{"formula": "H_fcc/Ru(0001) at θ_H = 1", "case": "F atom (in C4HF6; bonded to C; F-C 1.34 Å; one of 4 alike) of reacted hexafluorobutadiene (turned into C4HF6 (with H from the slab, on Ru)), θ = 0.99 nm⁻²", "xc": "r2SCAN ΔSCF on r2SCAN+rVV10 geometries", "remark": "not checked against measurements; other products may be lower", "core-level F 1s binding-energy shift (relative to F bonded to C in gaseous C4F6, a weighted mean over 6 such atoms, after adding the adsorbate-free surface's work function) [eV]": -2.21, "initial-state part of the F 1s shift (relative to F bonded to C in gaseous C4F6, a weighted mean over 6 such atoms, after adding the adsorbate-free surface's work function) [eV]": -0.61, "final-state (screening) part of the F 1s shift (relative to F bonded to C in gaseous C4F6, a weighted mean over 6 such atoms, after adding the adsorbate-free surface's work function) [eV]": -1.60}
{"formula": "aminated monoclinic HfO2(001) with 3.8 × 10¹⁴ cm⁻² bridging NH2 and 3.8 × 10¹⁴ cm⁻² bridging OH", "case": "F atom (bonded to Si, and to Hf of the surface) of intact adsorbed SiF4, θ = 0.95 nm⁻²", "xc": "HSE06 ΔSCF on r2SCAN+rVV10 geometries", "remark": "not checked against measurements; the surface is metastable, as it has a lower form", "F 1s BE shift (reference: F attached to Si in SiF4 vapor) [eV]": -4.64}
{"formula": "α-cristobalite SiO2(101) with 4.9 single silanols per nm²", "case": "F atom (in a molecule with no bond to the surface; bonded to I; F-I 1.83 Å) of intact adsorbed IF5, coverage 0.61 per nm²", "xc": "HSE06 ΔSCF on r2SCAN+rVV10 geometries", "remark": "not checked against measurements; less sure, as electrons probably drifted into a level that the hole pulls down", "F 1s core-level binding energy shift ΔEB referenced to F in the 1.83 Å F–I bond of the free IF5 molecule [eV]": -1.16}
{"formula": "hydroxylated monoclinic ZrO2(-111), with 4.5 bridging OH per nm²", "case": "F atom (bonded to C, and to Zr of the surface) of intact adsorbed hexafluorobutadiene, coverage 0.75 per nm²", "xc": "PBEsol ΔSCF on r2SCAN+rVV10 geometries", "remark": "not checked against measurements", "F 1s core-level binding energy shift ΔEB referenced to F in the 1.31 Å F–C bond of the free C4F6 molecule [eV]": -3.39}
{"formula": "anatase TiO2(001) hydroxylated to 4.7 terminal OH groups/nm²", "case": "F atom (in F2HOTi; bonded to Ti; accepting an H bond from O; one of 2 alike) of the adsorbed product of the step O-TiF3* + H2O → O-TiF2(OH)* + HF (earlier: TiF4 binds at O-H and loses F as HF), θ = 0.78 nm⁻²", "xc": "PBEsol ΔSCF on r2SCAN+rVV10 geometries", "remark": "not checked against measurements; the real surface's full reconstruction is left out; the product may have lower forms", "F 1s BE shift (reference: F attached to Ti in TiF4 vapor) [eV]": -2.80}
{"formula": "bare (110) face of In0.5Ga0.5As", "case": "F atom (bonded to 2 In of the surface) of reacted ClF3 (split into Cl (on As and In), F (on Ga), F (on In) and F (on Ga and In)), θ = 0.69 nm⁻²", "xc": "PBEsol ΔSCF on r2SCAN+rVV10 geometries", "remark": "not checked against measurements; the alloy is an ordered stand-in; other products may be lower", "F 1s binding energy shift with respect to the mean F bonded to Cl in the free ClF3 molecule (3 atoms) [eV]": -4.31}
{"formula": "gaseous chlorine monofluoride (ClF)", "case": "F atom (bonded to Cl), isolated-molecule calculation", "xc": "all-electron r2SCAN ΔSCF on r2SCAN+rVV10 geometries", "F 1s BE shift (reference: F attached to H in HF vapor) [eV]": 0.16}
{"formula": "bare Ge(100) p(2×2) surface with tilted dimers", "case": "F atom (bonded to W, and to Ge of the surface) of intact adsorbed WF6, θ = 0.78 nm⁻²", "xc": "HSE06 ΔSCF on r2SCAN+rVV10 geometries", "remark": "not checked against measurements; partly dissociated, with a bond stretched by over 18%", "F 1s BE shift (reference: F attached to W in WF6 vapor) [eV]": -4.13}
{"formula": "clean Al(111)", "case": "F atom (bonded to Al of the surface; one of 2 alike) of reacted F2 (split into 2 × F (on Al)), θ = 0.91 nm⁻²", "xc": "PBEsol ΔSCF on r2SCAN+rVV10 geometries", "remark": "not checked against measurements; other products may be lower", "F 1s XPS BE shift (ref. F bonded to F in F2 gas, adsorbate-free surface WF added) [eV]": -8.85}
{"formula": "clean Cu(111)", "case": "F atom (bonded to Ta; F-Ta 1.88 Å; one of 4 alike) of intact adsorbed TaF5, θ = 1.14 nm⁻²", "xc": "RPBE ΔSCF on r2SCAN+rVV10 geometries", "remark": "not checked against measurements", "ΔEB(F 1s) + Φ(adsorbate-free surface), relative to the average over 5 F bonded to Ta in gaseous TaF5 [eV]": -3.50}
{"formula": "Si(100)-(2×1), with one Cl on each dimer atom", "case": "F atom (in F2Si; bonded to Si; one of 2 alike) of reacted SiF2 (turned into ClF2Si (with Cl from the slab, on Si)), coverage 0.85 per nm²", "xc": "HSE06 ΔSCF on r2SCAN+rVV10 geometries", "remark": "not checked against measurements; other products may be lower", "F 1s BE shift (reference: F attached to Si in SiF2 vapor) [eV]": -1.42}